Calculated properties

Task: estimate the r2SCAN+rVV10 result for SnSrGeO5 in P-1.
Answer: ΔEf -2.36 eV/atom

Q: What does r2SCAN give for In3PdMg6 in P21/m?
A: The ΔEf is -0.23 eV/atom.